First-principles data

At the evGW0@PBEsol level, ZnGa2HfN4 [I-42m] shows a calculated band gap of 3.37 eV.
According to HSEsol+SOC, Pb2MgSSe2 [Imm2] has a calculated band gap of 0.42 eV.
At the HISS level, CrIr5 [P-62m] shows a calculated band gap of 0.00 eV.
According to evGW0@r²SCAN, Rb2NaScCl6 [Fm-3m] (on the lattice of Rb2NaAlCl6) has a calculated band gap of 8.11 eV.
Experimentally, W (Im-3m) has a band gap of 0 eV (a metal, no gap). According to optB86b-vdW, W [Im-3m] has a calculated band gap of 0.00 eV.
According to DFT-HSE06, Mg3Rh3Ge [R-3m] has a calculated band gap of 0.00 eV.
According to DFT-HSE06, NbPd5Zn [P4/mmm] has a calculated band gap of 0.00 eV.
At the DFT-HSE06 level, CaPtO3 [Cmcm] shows a calculated band gap of 3.01 eV.
At the r²SCAN+D4 level, AgCuF6 [R-3] (+2.4% biaxial strain in (11-20), no Poisson relaxation) shows a calculated band gap of 0.95 eV.
According to TASK, CsSnF2Br [Cm] (-0.75% uniaxial strain along [010]) has a calculated band gap of 4.20 eV.
According to BEEF-vdW, L12 PtAu3 [Pm-3m] has a calculated band gap of 0.00 eV.
At the optB88-vdW level, Cd3Hg2Te5 [R3m] shows a calculated band gap of 0.00 eV.